Computed values

Crystal	System	Theory	Remark	Result
Ge(100)-(2×1)-H with singly H-terminated dimer atoms	reaction Ge-H* + Ti(OiPr)4 → Ge-Ti(OiPr)3* + iPrOH (ligand exchange on a hydrogen-ended surface), lateral cell area of 1.28 nm²	HSE06-D3(BJ)//r2SCAN+rVV10	not checked against measurements; the saddle may be that of another motion	overall barrier (largest rise from any state to a later one, desorption included) 0.81 eV
diamond(111) with a full monolayer of H on the top C atoms, one each	etch step (*C)3CH + F(g) → (*C)3C• + HF(g) (F• taking H), A = 0.88 nm² per surface cell	rev-vdW-DF2//r2SCAN+rVV10	r2SCAN+rVV10 missed its lab check on barriers; no saddle was found; semilocal DFT tends to lower or remove radicals' barriers	overall barrier (largest rise from any state to a later one, desorption included) 0.48 eV
Si(100)-2×1 fully terminated by H–Si–Si–H dimers	reaction Si-H* + Ta(OEt)5 → Si-Ta(OEt)4* + EtOH (ligand exchange on a hydrogen-ended surface), lateral cell size 1.18 nm²	RPBE//r2SCAN+rVV10	not checked against measurements	overall barrier (largest rise from any state to a later one, desorption included) 2.22 eV
MgF$_2$ (110)	ligand transfer F* + Sn(acac)2 → acac* + SnF(acac), which hands acac to a top Mg atom (originally bonded to 5 F), A = 1.58 nm² per surface cell	RPBE//r2SCAN+rVV10	r2SCAN+rVV10 missed its lab check on barriers; a lower path may exist; a more strongly bound state lies off this path; the saddle may be that of another motion	overall barrier (largest rise from any state to a later one, desorption included) 1.55 eV
inward diffusion of O at the Ni-terminated δ-Ni$_2$Si(100) surface	b < a < c setting, 1.9 O/nm², from the most stable surface site to the most stable site within 2.15 Å of the surface	BEEF-vdW on rescaled rev-vdW-DF2 geometries	not checked against measurements	overall barrier (without zero-point energy) 2.67 eV
outward hopping of atomic H at the Pd(111) facet	adsorbed hydrogen at 15.1 atoms per nm² (9 per cell), only the most loosely bound atom below the surface, moving from its most favorable site between 2.15 and 4.3 Å deep to the most favorable one at most 2.15 Å deep	r2SCAN+rVV10 on rescaled rev-vdW-DF2 geometries	not checked against measurements	overall barrier (without zero-point energy) 0.14 eV
H diffusing inward at the Al-terminated γ-TiAl(110) surface	indices of the four-atom cell, the most weakly bound atom of an adsorbed layer of 10.2 H atoms/nm² (7 per cell), with the others left on the surface, from its most stable site up to 2.15 Å deep to that 2.15 to 5 Å deep	rev-vdW-DF2	not checked against measurements	overall barrier (without zero-point energy) 0.45 eV; zero-point correction to the barrier 0.05 eV; rate prefactor (300 °C) 5.6e+12 s⁻¹
hydroxylated bixbyite Y$_2$O$_3$(111) with 3.1 bridging OH/nm²	reaction O-H* + Y(MeCp)3 → O-Y(MeCp)2* + MeCpH (first ligand exchange), lateral cell area of 1.94 nm²	HSE06-D3(BJ)//r2SCAN+rVV10	r2SCAN+rVV10 missed its lab check on barriers; a higher saddle may lie on the way; the path ends above the lowest product, and the step's own rise may be far lower	overall barrier (largest rise from any state to a later one, desorption included) 1.55 eV
fluorinated α-Al2O3(0001), with 10.2 F per nm²	ligand transfer F* + Zn(C2H5)2 → C2H5* + ZnF(C2H5), which hands C2H5 to a top Al atom (originally bonded to 2 O and 2 F), 1.37 nm² cell	RPBE//r2SCAN+rVV10	r2SCAN+rVV10 missed its lab check on barriers; a more strongly bound state lies off this path; the starting site has a lower form	overall barrier (largest rise from any state to a later one, desorption included) 0.57 eV
α-AlF3(01-12) with one added AlF3 unit	ligand transfer F* + AlCl(CH3)2 → CH3* + AlFCl(CH3), which hands CH3 to the added Al atom (originally bonded to 5 F), 1.92 nm² cell	RPBE//r2SCAN+rVV10	r2SCAN+rVV10 missed its lab check on barriers; a higher saddle may lie on the way; a more strongly bound state lies off this path; the barrier may be largely the molecule's release from another site	overall barrier (largest rise from any state to a later one, desorption included) 1.35 eV
clean TiO$_2$-terminated (001) surface of tetragonal SrTiO$_3$	etch step *Ti + *OH + HBr(g) → *Ti-Br + H2O(g) (HBr turning OH into H2O, with its Br going to Ti; once the site has reacted with 1 HBr), A = 1.21 nm² per surface cell	RPBE//r2SCAN+rVV10	not checked against measurements; a barrierless path may exist; a higher saddle may lie on the way; the reference surface relaxed to a lower form	overall barrier (largest rise from any state to a later one, desorption included) 0.49 eV
phosphorus ingress at the (110) face of niobium	1.6 P per nm², inward diffusion, most stable site on the surface to most stable site at 2.15–4.3 Å depth	rev-vdW-DF2	not checked against measurements	overall barrier (without zero-point energy) 3.55 eV; zero-point correction to the barrier 0.01 eV; rate prefactor (300 °C) 1.9e+12 s⁻¹
outward hopping of atomic N at the Ru(10$\bar{1}$1) facet	surface coverage of 4.5 N atoms per nm², 3 per supercell, most weakly adsorbed atom going from its most favorable site no deeper than 2.15 Å to its most favorable surface site, the rest left on the surface	BEEF-vdW on rescaled rev-vdW-DF2 geometries	not checked against measurements	overall barrier (without zero-point energy) 0.00 eV
outward diffusion of F at the N-terminated ε-TaN(10$\bar{1}$1) surface	adsorbed fluorine at 4.8 atoms per nm² (4 per cell), only the most loosely bound atom below the surface, moving from its most favorable site between 2.15 and 4.3 Å deep to the most favorable one at most 2.15 Å deep	rev-vdW-DF2	not checked against measurements; the saddle leads to a state with a displaced host atom	overall barrier (without zero-point energy) 1.31 eV; zero-point correction to the barrier -0.02 eV; rate prefactor (300 °C) 7.9e+12 s⁻¹
a-Ta$_2$O$_5$ surface, OH coverage 4.7 nm⁻²	reaction O-Ti(OiPr)3* + H2O → O-Ti(OH)(OiPr)2* + iPrOH (co-reactant's ligand exchange; following O-H* + Ti(OiPr)4 → O-Ti(OiPr)3* + iPrOH; the grafted Ti is bonded to two O and one OH of the surface), lateral cell area of 1.27 nm²	rev-vdW-DF2//r2SCAN+rVV10	r2SCAN+rVV10 missed its lab check on barriers; one patch of a glass that a learned potential made; the barrier may be largely the molecule's release from another site; the path ends above the lowest product, and the step's own rise may be far lower	overall barrier (largest rise from any state to a later one, desorption included) 1.57 eV
low-cristobalite SiO$_2$(101) with 4.9 OCH$_3$ per square nanometre	etch step (*O)3Si(OCH3) + HF(g) + NH3(g) → (*O)2SiF(OCH3) + *OH + NH3(g) (HF breaking the Si-O back bond, with NH3 as the proton's relay), 1.63 nm² slab model	HSE06-D3(BJ)//r2SCAN+rVV10 with a CCSD(T) cluster correction	r2SCAN+rVV10 missed its lab check on barriers; a better way to the gas may need less	overall barrier (largest rise from any state to a later one, desorption included) 1.44 eV
migration of the F atom from a deeper site toward the Si-terminated (011) surface of PtSi	axes b < a < c, 1.3 F atoms/nm², from its most stable site up to 2.37 Å deep to that on the surface	RPBE on rescaled rev-vdW-DF2 geometries	not checked against measurements; the saddle leads to a state with a displaced host atom	overall barrier (without zero-point energy) 1.21 eV
HfF4(100)	ligand transfer F* + Sn(CH3)4 → CH3* + SnF(CH3)3, which hands CH3 to a top Hf atom (originally bonded to 6 F), 1.52 nm² cell	RPBE//r2SCAN+rVV10	r2SCAN+rVV10 missed its lab check on barriers; a more strongly bound state lies off this path	overall barrier (largest rise from any state to a later one, desorption included) 1.23 eV
outward hopping of atomic N at the W(100) facet	1.2 × 10¹⁴ N atoms/cm², migration from the most favorable site 2.15–4.3 Å deep to the most favorable one no deeper than 2.15 Å	BEEF-vdW on rescaled rev-vdW-DF2 geometries	the same calculation in rev-vdW-DF2 missed its lab check	overall barrier (without zero-point energy) 0.79 eV
CaF2(111)	ligand transfer F* + BCl3 → Cl* + BFCl2, which hands Cl to a top Ca atom (originally bonded to 7 F), 1.52 nm² cell	RPBE//r2SCAN+rVV10	r2SCAN+rVV10 missed its lab check on barriers; a lower path may exist; a more strongly bound state lies off this path; the saddle may be that of another motion	overall barrier (largest rise from any state to a later one, desorption included) 0.18 eV
hydroxylated monoclinic HfO$_2$($\bar{1}$11), with 2.3 terminal OH and 2.3 bridging OH per nm²	reaction OH* + HCOOH → O2CH* + H2O (surface group's replacement), lateral cell size 1.31 nm²	RPBE//r2SCAN+rVV10	not checked against measurements; no saddle was found	overall barrier (largest rise from any state to a later one, desorption included) 0.55 eV
outward diffusion of B at the ferromagnetic Ni(100) surface	1.8 B atoms/nm², from its most stable site 2.15 to 4.3 Å deep to that up to 2.15 Å deep	r2SCAN+rVV10 on rescaled rev-vdW-DF2 geometries	not checked against measurements; a whole plane shifted sideways, so it may depend on the slab's size; the saddle leads to a state with a displaced host atom	overall barrier (without zero-point energy) 0.86 eV
hydroxyl-covered wurtzite ZnO(0001) bearing 5.6 μ-OH per nm²	etch step *Zn + *OH + HF(g) + H2O(g) → *Zn-F + H2O(g) + H2O(g) (HF turning OH into H2O, with H2O as the proton's relay), 1.08 nm² slab model	r2SCAN+rVV10	not checked against measurements; a better way to the gas may need less; a higher saddle may lie on the way; other bonds change too; the polar slab has an unscreened field; the saddle covers only a later part of the step	overall barrier (largest rise from any state to a later one, desorption included) 2.62 eV
migration of the C atom from a deeper site toward the Si-terminated (021) surface of ZrSi$_2$	c < a < b setting, C coverage 1.6 nm⁻², lowest-energy subsurface site (depth ≤ 2.58 Å) → lowest-energy surface site	RPBE on rescaled rev-vdW-DF2 geometries	not checked against measurements; a host atom moved far off its site	overall barrier (without zero-point energy) 0.96 eV